titanium trialuminide in I4/mmm, No. 139, vacancy-mediated migration of Fe, substituting for Al, as a complex with a vacant Al site
functional: optB86b-vdW on r2SCAN geometries
remark: not checked against measurements
vacancy–solute binding energy, positive for attraction: 0.20 eV

amorphous Al2O3 with 7.2 OH/nm², inhibitor layer of hexafluoroacetylacetone (enol) (bound by Hhfac + OH* → C5HO2F6* + H2O), surface cell area 1.11 nm²
functional: rev-vdW-DF2//r2SCAN+rVV10
remark: r2SCAN+rVV10 missed its lab check on layers' densities and losses; one patch of a glass that a learned potential made; the slab has a lower form
reaction energy per newly adsorbed molecule as the surface density rises from 0 to 0.9 molecules/nm²: -0.71 eV
reaction energy per newly adsorbed molecule as the surface density rises from 0.9 to 1.8 molecules/nm²: -0.90 eV
reaction energy per newly adsorbed molecule as the surface density rises from 1.8 to 2.7 molecules/nm²: 0.32 eV
reaction energy per newly adsorbed molecule as the surface density rises from 2.7 to 3.6 molecules/nm²: 1.85 eV

unsupported 10-cation-layer slab model of the rutile (P42/mnm) TiO2 (001) surface, 2×2 cell, with 2 × (O replaced by 2 F) on each face per 84 Å² cell
functional: one-shot HSE06 on r2SCAN+rVV10 orbitals and geometries
remark: not checked against measurements
surface formation energy (mean of both faces, relative to the crystal and free HF and H2O at 0 K): 0.47 J/m²
energy of the exchange reaction between the bare film and HF, evolving H2O, per O replaced by 2 F (negative if exothermic): -2.205 eV
ionisation potential shift relative to the clean slab (measured from the bulk valence band maximum, averaged over the two faces): 1.63 eV

oxygen vacancy in 1:1:4 amorphous In-Ga-Zn oxide (In:Ga:Zn cation ratio), 156-atom supercell, sample 5, EF at the CBM, referenced to ½O2
functional: HSE06 hybrid DFT
remark: a learned potential made the glass; not checked against measurements; corrected for the glass's own relaxation
combined formation (lowest) and long-range migration energy, E_f + Eb, in the +2 charge state: 3.65 eV